{"formula": "bare (0001)-oriented α-Al2O3 substrate", "case": "ordered monolayer of the amine C12H27N (R-NH2 → RNH2*, R = dodecyl), 3.41 molecules/nm², 2 per cell", "xc": "rev-vdW-DF2", "remark": "this kind of calculation missed its lab check", "monolayer height, measured from the uncoated surface's highest atom to the molecules' highest atom with H omitted [Å]": 10.7}
{"formula": "dried amorphous SiO2 surface exposing strained Si sites (free OH density 1.4 nm⁻²)", "case": "reaction Hf(NEtMe)4 → Hf(NEtMe)3* + NEtMe* (with further changes of bonds, opening one of the surface's Si-O bonds; Hf(NEtMe)4 = tetrakis(ethylmethylamido)hafnium), 1.45 nm² supercell", "xc": "rev-vdW-DF2//r²SCAN+rVV10", "remark": "not checked against measurements; one patch of a glass that a learned potential made; other bonds change too; the slab has a lower form", "annealed-surface reaction energy, separated reactants to adsorbed products [eV]": -5.46}